When the yttrium iron germanide Y₃Fe₂Ge₇ (P2/m, #10) is calculated with HSE06, the DOS near EF (about ±0.4 eV) is 0.435 states/eV per atom.
We ran HSE06 on the neutral Bi_Te defect (site 2 of 2) in silver bismuth telluride Ag₅BiTe₆ (C2/m, #12) (36-atom cell) (remark: doubtful: the cells may differ in a second way, such as a distortion that only some of them made, so their differences needn't come from the stated change) and found that its DOS near EF (about ±0.4 eV) is 0.415 states/eV per atom.
When the neutral V_S defect (next to 2 Sn and 1 Ti) in a sheet of titanium tin tantalum sulfide TiSn₂TaS₈ (36-atom cell) is calculated with rev-vdW-DF2, the DOS near EF (about ±0.4 eV) is 0.152 states/eV per atom.
We ran r2SCAN on Ge substituting for C in LuB2C (Pbam) (1 in 8) and found that its DOS near EF (about ±0.4 eV) is 0.173 states/eV per atom.